| formula | system | functional | remark | result |
|---|---|---|---|---|
| CHF3 adsorbed on a free monolayer of WS2 | coverage 0.72 per nm², intact | r2SCAN+rVV10 | - | surface distortion energy 0.00 eV; deformation energy of the adsorbate 0.00 eV; interaction term of the adsorption energy, with adsorbate and surface in their deformed geometries -0.19 eV; nonlocal correlation contribution to the adsorption energy (dispersion) -0.14 eV; adsorption ΔZPE 0.01 eV; highest harmonic vibrational frequency of the adsorbate 3089 cm^-1 |
| carbon on oxygen's site with extra fluorine near the interface of amorphous SiO$_{2}$ on amorphous InGaZnO$_{4}$, model 2 | distance from interface 1 into the amorphous InGaZnO$_{4}$: 1.9 Å | TASK | one site in one model; a metastable level in HSE06; the glass itself may hold the carrier; includes a wider rearrangement of the stack; its depth differs with its charge; the same calculation in HSE06 missed its lab check | +3/+2 CTL referenced to the VBM of amorphous InGaZnO$_{4}$ 2.40 eV |
| clean InP(110) surface | etch step HF(g) → F (on 1 In) + H (on 1 P) (HF splitting its H-F bond, starting over In and P), lateral cell size: 1.47 nm² | r2SCAN+rVV10 | not checked against measurements | E$_{act}$ (adsorbed reactants → TS) 0.25 eV; E(TS) − E(separated reactants) -0.43 eV; ΔE‡_rev 0.34 eV |
| amorphous 3:1:1 indium-gallium-zinc oxide | O atom (bonded to 2 In and 1 Ga; 2.93 Å from the defect) at interstitial H (charge -1; as H on metal; nearest metals Zn at 1.6 Å, Ga at 1.8 Å, In at 3.1 Å, In at 3.3 Å and In at 3.3 Å) | r2SCAN | such values missed their lab check; a learned potential made the glass; usually not the lowest form at this charge | ¹⁷O quadrupole coupling constant (C_Q) 5.56 MHz; quadrupolar asymmetry parameter η$_{Q}$ 0.22 |
| V_N–H pair near the SiO$_{2}$/GaN heterointerface on the polar faces | interface 1 (SiO$_{2}$ on Ga-polar GaN(0001)), 1.3 Å into the GaN | r2SCAN | one site in one model; the defect moves or rebonds away from this site; includes a wider rearrangement of the stack; the passivant doesn't stay bonded at the defect; not checked against measurements | E$_{bind}$ of H (isolated-atom reference, positive = stable against loss of the atom), same charge -1 with and without the atom 1.98 eV |
| V_O near the a-SiO$_{2}$/1L-MoS$_{2}$ interface | 5.1 Å from interface 1 in a-SiO$_{2}$, coordinated by 2 Si | TASK | one site in one model; one charge is only metastable; not converged with the cell's size; the same calculation in HSE06 missed its lab check | CTL (+2/0) referenced to the VBM of single-layer MoS$_{2}$ -0.11 eV |
| a Se vacancy with added Cl near the interface of amorphous HfO2 on monolayer WSe2 | 1.6 Å into the monolayer WSe2 from interface 1 | HISS | one site in one model; not checked against measurements | passivation reaction energy (negative = exothermic) with Cl$_{2}$ molecules as the reservoir, E$_{F}$ at mid-gap of monolayer WSe$_{2}$ -2.05 eV; passivation reaction energy (negative if exothermic) from HCl, releasing 1/2 H2 (Fermi level at mid-gap of monolayer WSe2) -1.03 eV |
| Ni(CO)$_{4}$ dissociation into Ni(CO)$_{3}$ and CO on the Ni-terminated (100) surface of δ-Ni$_{2}$Si (lattice axes b < a < c) | - | harmonic transition-state theory on r2SCAN+rVV10//rev-vdW-DF2 | the same calculation in rev-vdW-DF2 missed its lab check on barriers; it probably has a faster way to split; no saddle, as the path falls straight to the products | log10 of the forward rate constant in s⁻¹ at 200 °C 12.8; log10 of the forward rate constant in s⁻¹ at 300 °C 12.6; log10 of the forward rate constant in s⁻¹ at 400 °C 12.5; base-10 logarithm of the per-site reverse rate constant in s⁻¹ at 300 °C and unit coverages -6.1; log10 of the reactive sticking coefficient at 300 °C 0.0 |